Calculations on La₂YSnN [P4/mmm] with TM yield a formation enthalpy of -1.11 eV/atom.